Sr2ZnN2 (I4/mmm), +2.25% biaxial strain in the (001) plane by vdW-DF-C09 (remark: doubtful) => hole mass (harmonic mean over directions) 0.760 m_e